Calculated properties

r2SCAN meta-GGA gives the (1 0 -1) facet of rankinite (Ca3Si2O7) (O termination above O, Ca and SiO) a γ_surf of 0.96 J/m².
r2SCAN meta-GGA predicts that the (10-17) ilmenite-type LiNbO3 surface [#148] (O termination above half a plane of Li, O and Nb2O2) has a γ_surf of 0.51 J/m².
r2SCAN meta-GGA predicts that the (112) surface of D022 VPd3 [I4/mmm] (ending in VPd3 over VPd3) has a γ_surf of 1.69 J/m².
r²SCAN+U predicts that the (011) surface of Fe2GeO5 [P-1] (ending in O over O and Fe) has a γ_surf of 1.30 J/m².